First-principles data

| Compound | Space group | Case | Method | Surface energy σ [J m⁻²] |
|---|---|---|---|---|
| SrPt<sub>3</sub>O<sub>6</sub>(110) surface | Immm | - | DFT (r2SCAN) | 0.60 |
| Th3P4 | I-43d | (321) surface | DFT (r2SCAN) | 1.27 |
| TlMg<sub>7</sub>Zn<sub>6</sub>Te<sub>7</sub>Se<sub>7</sub>(11-20) surface | R3 | - | DFT (r2SCAN) | 0.50 |
| Zr<sub>14</sub>NbAg<sub>2</sub>Hg<sub>2</sub>Sn(001) surface | P4<sub>2</sub>/m | - | r²SCAN+rVV10 | 2.05 |
| Fe<sub>2</sub>Pd<sub>5</sub>(221) surface | C2/c | - | DFT (r2SCAN) | 1.70 |
| Ba2WO3F4 | Cc | (100) surface | r²SCAN+rVV10 | 0.69 |
| Sc31GaSe32S16 | C2/m | (131) surface | DFT (r2SCAN) | 0.51 |
| Be<sub>2</sub>GeSiN<sub>4</sub>(110) surface | I-4 | - | DFT (r2SCAN) | 2.50 |
| Na<sub>2</sub>Mo<sub>3</sub>Te<sub>4</sub>(110) surface | P-1 | - | r²SCAN+rVV10 | 0.48 |
| HfTa<sub>2</sub>Nb<sub>2</sub>W<sub>12</sub>Os<sub>2</sub>(601) surface | C2/m | - | DFT (r2SCAN) | 3.47 |
| CsGa<sub>4</sub>O(OH)<sub>3</sub>F<sub>8</sub>(10-1) surface | Pm | - | DFT (r2SCAN) | 0.72 |
| CaRh<sub>3</sub>Ga<sub>2</sub>(11-20) surface | P6/mmm | - | DFT (r2SCAN) | 1.62 |